DFT results

r²SCAN gives Zr₃FeCu₂S₈ (R3̄m) a shortest Cu–S distance of 2.29 Å, a shortest Fe–S distance of 2.52 Å and a shortest Zr–S distance of 2.56 Å.

r²SCAN gives Sn₅InLa₂ (Pbam) a shortest In–Sn distance of 3.35 Å and a shortest La–Sn distance of 3.37 Å.

r²SCAN shifted to the HSE06 gap predicts that AlNaH₂ (Pm) has a static index of refraction (electronic only) of 2.40, an ε∞ of 5.74, a birefringence in the long-wavelength limit of 0.940, a birefringence (λ = 589 nm) of 4.088, a photon energy hν at the 1 per micron onset of direct absorption of 1.85 eV and a calculated E_onset − Eg of 0.60 eV.

r²SCAN predicts that Au₃Sr₂As (Fmmm) has a small-sphere absorption in water over the 400–700 nm range of 22 μm²/μm³ and a small-sphere absorption in water over the 700–1350 nm range of 4.1 μm²/μm³.

r²SCAN predicts that GaAgSc (P6₃/mmc) has a perceptual lightness L* of 75, an a* coordinate in CIELAB color space of 6, a color parameter b* of 8 and a metric chroma C*ab of 10.

r²SCAN+rVV10 gives La4O4ICl3 (P4mm) an energy above the convex hull of 12 meV/atom, a cohesive energy Ec of 6.26 eV per atom, a mass per unit volume of 5.62 g cm⁻³ and a heat of formation with spin-orbit effects included of -3.450 eV per atom.

r²SCAN gives YZrPd2 (P4/mmm) a ρλ product along the least favorable axis of 11.6 ×10⁻¹⁶ Ω m².

r²SCAN predicts that BiAgPd₄ (C2/m) has a Pd 4d PDOS at EF (states/eV/Pd atom) of 0.31, an Ag 4d PDOS at EF (states/eV/Ag atom) of 0.067, a Bi 6s PDOS at EF (states/eV/Bi atom) of 0.080 and a Bi 6p PDOS at EF (states/eV/Bi atom) of 0.48.